DFT results

compound, space group, theory, result
cubic AlCuLuZn, F-43m, PBEsol, "square-wire resistivity ρ (w = 8 nm, T = 300 K) 19.6 μΩ cm"
rhombohedral Ba2FN, R-3m, HSE06, calculated band gap 1.91 eV
monoclinic AcCaN3, Cm, PBEsol, V/N 16.2 Å³ per atom
LiCu2As, Fm-3m, PBEsol, calculated band gap 0.00 eV
Cs2GeCl4, Fmm2, r2SCAN, ε_∞ 3.38
cubic IrMgPt6, Fm-3m, "r2SCAN, from the optical spectrum", intraband plasma frequency 6.88 eV
trigonal Cl2SSc2, P-3m1, r2SCAN+rVV10, "width of the transparency window above the lowest plasmon 2.42 eV; energy width of the hyperbolic regime 1.17 eV; CIELAB chroma 12; CIELAB L* 75; a* (+ red, − green) 5; b* color value (+ yellow, − blue) -11"
monoclinic Al2Be3F14Na2, P2_1, r2SCAN+rVV10, V/N 12.7 Å³ per atom